Calculated properties

Calculations on the gas-phase reaction GaCl3(AsH3) → GaCl3 + AsH3 with PBE0-D3(BJ) yield a Ga-As distance to the leaving ligand in the reactant of 2.589 Å, a total Wiberg-Mayer bond order to the leaving ligand of 0.52, a relaxed force constant of the bond that breaks of 54 N/m, a Bader charge on the leaving ligand in the reactant of 0.21 e and an electronic dissociation energy to unrelaxed fragments of 95 kJ/mol.